Calculated properties

When rhombohedral H6NiSr in R-3m is calculated with rMS-RPBEl, the calculated direct gap Eg,dir is 3.117 eV.

When orthorhombic Ag5Cl2PS4 in Amm2 is calculated with HSE06 hybrid DFT, the calculated direct gap Eg,dir is 2.982 eV.

We ran evGW0@r2SCAN on tetragonal NbO6ScSr2 in I4/m and found that its calculated direct gap Eg,dir is 5.097 eV.

When triclinic O11Sc2Si4 in P-1 (uniaxial [100] strain of -1.6%) is calculated with evGW@r2SCAN, the calculated direct gap Eg,dir is 8.292 eV.